When an extra La atom in amorphous SiO2 of ordinary density, built by bond switching (charge +3, mean over cells' lowest sites) is calculated with r²SCAN (remark: the glass is a bond-switching model), the atoms-in-molecules (AIM) charge on La is 2.35 e and the net spin magnetization is 0.0 μ_B.
We ran r²SCAN on vacancy-mediated lanthanum diffusion in ruthenium silicide RuSi [Pm-3m, cubic] (replacing silicon, with a silicon-site vacancy as its partner) and found that its Bader charge of La in the lowest-energy configuration is 1.04 e, its La magnetic moment in the lowest-energy configuration is 0 μ_B, its relaxation volume in the lowest-energy state is 11.8 Å3, its closest La-Ru contact in the lowest-energy structure is 2.64 Å and its closest La-Si contact in the lowest-energy structure is 3.01 Å.
We ran r²SCAN on an La atom inserted into amorphous Zr41Si11N48 (relaxed from the largest voids, site-averaged) (remark: a learned potential made the glass) and found that its Bader partial charge of lanthanum at the transition state of the lowest-activation-energy hop is 1.62 e, its atomic volume of La from Bader analysis, saddle point of the easiest hop is 21.8 Å3, its magnetic moment of La at the saddle point of the jump with the lowest migration barrier is 0 μ_B and its nearest-neighbour distance of La at the saddle point of the lowest-barrier hop is 2.31 Å.
We ran r²SCAN on a lanthanum-on-palladium substitution (La_Pd) in palladium silicide Pd2Si [P-62m, hexagonal] (most stable of the symmetry-inequivalent sites) and found that its partial charge on lanthanum from Bader analysis is 1.54 e, its La magnetic moment is 0 μ_B, its defect relaxation volume is 22.8 Å3, its nearest La–Pd separation is 2.82 Å and its nearest La–Si separation is 3.10 Å.
When an extra La atom in densified amorphous SiO2 (charge 0, mean over cells' lowest sites) is calculated with r²SCAN (remark: the glass is a bond-switching model), the atoms-in-molecules (AIM) charge on La is 2.10 e and the net spin magnetization is 1 μ_B.
When vacancy-mediated lanthanum diffusion in Ag [Fm-3m, cubic] (replacing silver, with a silver-site vacancy as its partner) is calculated with r²SCAN, the Bader charge of La in the lowest-energy configuration is 1.52 e, the La magnetic moment in the lowest-energy configuration is 0 μ_B, the relaxation volume in the lowest-energy state is 11.8 Å3 and the closest La-Ag contact in the lowest-energy structure is 2.94 Å.